Calculated properties

formula	symmetry	functional	result
YPd₂Al₅	Immm	DFT-r2SCAN	absorption of a small sphere in water (400 to 700 nm) 12 μm²/μm³; absorption of a small sphere in water (700 to 1350 nm) 5.5 μm²/μm³
Ti₃Ir₂In₃	P6̄2m	DFT-r2SCAN	permittivity at 633 nm (ε1) -1.5; permittivity at 633 nm (ε2) 25
RaGa₂I₈	C2/m	r2SCAN+rVV10	electrons per atom (filled shells, Ga 4s) 1.1; band centre from the valence band top (filled shells, Ga 4s) -6.83 eV; electrons per atom (filled shells, Ga 4p) 1.8; electrons per atom (filled shells, I 5p) 5.3; band centre from the valence band top (filled shells, I 5p) -1.32 eV
ThRhGa	P6̄2m	DFT-r2SCAN	unscreened plasma energy of free electrons 3.33 eV; least unscreened plasma energy over polarisations 3.03 eV; lowest plasmon 14.67 eV; sunlight absorbed by an opaque piece 43 %; daylight through a 10 nm film 25 %; width of hyperbolic range 0.00 eV
C₁₀H₁₂AgF₃N₂O₂	P1̄	r2SCAN+rVV10	elastic constant (C11) 30.0 GPa; elastic constant (C12) 17.6 GPa; elastic constant (C13) 15.0 GPa; elastic constant (C22) 24.8 GPa; elastic constant (C23) 19.1 GPa; elastic constant (C33) 32.1 GPa
Y₄SnPTe₂	P2/m	r2SCAN+rVV10	formation energy -1.53 eV per atom
Na₄SeO₅	P1̄	DFT-HSE06	calculated band gap 3.38 eV
SrPdCr₂O₈	P3̄	DFT-r2SCAN	electron mass (in the ab plane) 3.3 m_e; electron mass (along c) 36 m_e